DFT results

PtTe/1L-SnO junction; r2SCAN+rVV10 with HSE06 band edges (remark: this method failed a lab check: a barrier's change between two contacts, against spectra); Ec − EF at the interface 2.36 eV; EF − Ev at the interface 1.63 eV
Sn(100) on Sr-ended SrHfO3(010) (orthorhombic perovskite structure); r2SCAN+rVV10 with HSE06 band edges; Ec − EF at the interface 2.07 eV